- GdCoSi [P4/nmm]: r²SCAN 1D u_rms(Gd) at 0 K 0.033 Å, 1D u_rms(Co) at 0 K 0.038 Å, 1D u_rms(Si) at 0 K 0.047 Å
- NaLiAl2Te4 [I-4]: r2SCAN+rVV10 1D u_rms(Na) at 0 K 0.081 Å, 1D u_rms(Li) at 0 K 0.106 Å, 1D u_rms(Al) at 0 K 0.056 Å, 1D u_rms(Te) at 0 K 0.047 Å
- tetragonal Hf3Al2 [P4_2/mnm, #136]: r²SCAN 1D u_rms(Hf) at 0 K 0.032 Å, 1D u_rms(Al) at 0 K 0.049 Å
- cubic TaMnRuSn [F-43m, #216]: r²SCAN 1D u_rms(Ta) at 0 K 0.027 Å, 1D u_rms(Mn) at 0 K 0.037 Å, 1D u_rms(Ru) at 0 K 0.031 Å, 1D u_rms(Sn) at 0 K 0.030 Å
- tetragonal CaAgF4 [I4/mcm, #140]: r²SCAN 1D u_rms(Ag) at 0 K 0.038 Å, 1D u_rms(Ca) at 0 K 0.047 Å, 1D u_rms(F) at 0 K 0.064 Å
- Rb2AgBrF8 [Immm]: r²SCAN 1D u_rms(Rb) at 0 K 0.054 Å, 1D u_rms(Ag) at 0 K 0.043 Å, 1D u_rms(Br) at 0 K 0.045 Å, 1D u_rms(F) at 0 K 0.076 Å
- orthorhombic La3GaOS5 [Pnma, #62]: r²SCAN 1D u_rms(La) at 0 K 0.035 Å, 1D u_rms(Ga) at 0 K 0.042 Å, 1D u_rms(O) at 0 K 0.059 Å, 1D u_rms(S) at 0 K 0.053 Å
- tetragonal CuHg2GaSe4 [I-42m, #121]: r2SCAN+rVV10 1D u_rms(Cu) at 0 K 0.055 Å, 1D u_rms(Hg) at 0 K 0.047 Å, 1D u_rms(Ga) at 0 K 0.046 Å, 1D u_rms(Se) at 0 K 0.044 Å
- cubic TiTc [Pm-3m, #221]: r²SCAN 1D u_rms(Ti) at 0 K 0.041 Å, 1D u_rms(Tc) at 0 K 0.033 Å
- tetragonal Ta3B2 [P4/mbm, #127]: r²SCAN 1D u_rms(Ta) at 0 K 0.024 Å, 1D u_rms(B) at 0 K 0.055 Å
- Lu6IrO12 [R-3]: r²SCAN 1D u_rms(Lu) at 0 K 0.030 Å, 1D u_rms(Ir) at 0 K 0.025 Å, 1D u_rms(O) at 0 K 0.054 Å
- orthorhombic copper tetraborate (CuB4O7) [Cmcm, #63]: r²SCAN 1D u_rms(Cu) at 0 K 0.038 Å, 1D u_rms(B) at 0 K 0.048 Å, 1D u_rms(O) at 0 K 0.047 Å
- monoclinic sodium zinc orthosilicate (Na2ZnSiO4) [Pc, #7]: r²SCAN 1D u_rms(Na) at 0 K 0.065 Å, 1D u_rms(Zn) at 0 K 0.043 Å, 1D u_rms(Si) at 0 K 0.042 Å, 1D u_rms(O) at 0 K 0.059 Å
- orthorhombic CaMgAu [Pnma, #62]: r²SCAN 1D u_rms(Ca) at 0 K 0.055 Å, 1D u_rms(Mg) at 0 K 0.061 Å, 1D u_rms(Au) at 0 K 0.038 Å
- monoclinic dysprosium(III) oxide [C2/m, #12]: r²SCAN 1D u_rms(Dy) at 0 K 0.030 Å, 1D u_rms(O) at 0 K 0.056 Å
- CaMg2MnS4 [I4/mmm]: r²SCAN 1D u_rms(Ca) at 0 K 0.048 Å, 1D u_rms(Mg) at 0 K 0.064 Å, 1D u_rms(Mn) at 0 K 0.053 Å, 1D u_rms(S) at 0 K 0.053 Å
- Zr3Fe2Si3 [Cmcm]: r²SCAN 1D u_rms(Zr) at 0 K 0.035 Å, 1D u_rms(Fe) at 0 K 0.040 Å, 1D u_rms(Si) at 0 K 0.046 Å
- monoclinic SrHfGeO5 [C2/c, #15]: r²SCAN 1D u_rms(Sr) at 0 K 0.045 Å, 1D u_rms(Hf) at 0 K 0.029 Å, 1D u_rms(Ge) at 0 K 0.034 Å, 1D u_rms(O) at 0 K 0.058 Å
- Hf6Al6N [Fd-3m]: r²SCAN 1D u_rms(Hf) at 0 K 0.029 Å, 1D u_rms(Al) at 0 K 0.049 Å, 1D u_rms(N) at 0 K 0.054 Å
- rhombohedral manganese hexafluorozirconate (MnZrF6) [R-3, #148]: r2SCAN+U 1D u_rms(Mn) at 0 K 0.045 Å, 1D u_rms(Zr) at 0 K 0.038 Å, 1D u_rms(F) at 0 K 0.075 Å
- trigonal MgZn2P2 [P-3m1, #164]: r²SCAN 1D u_rms(Mg) at 0 K 0.066 Å, 1D u_rms(Zn) at 0 K 0.048 Å, 1D u_rms(P) at 0 K 0.050 Å
- NaCd2Zn2P3 [R-3m]: r²SCAN 1D u_rms(Na) at 0 K 0.074 Å, 1D u_rms(Cd) at 0 K 0.046 Å, 1D u_rms(Zn) at 0 K 0.050 Å, 1D u_rms(P) at 0 K 0.054 Å
- monoclinic Ge3F8 [P2_1/c, #14]: r2SCAN+rVV10 1D u_rms(Ge) at 0 K 0.045 Å, 1D u_rms(F) at 0 K 0.066 Å
- LiMnO(AsO4) [P-1]: r2SCAN+U 1D u_rms(Li) at 0 K 0.094 Å, 1D u_rms(Mn) at 0 K 0.035 Å, 1D u_rms(As) at 0 K 0.033 Å, 1D u_rms(O) at 0 K 0.055 Å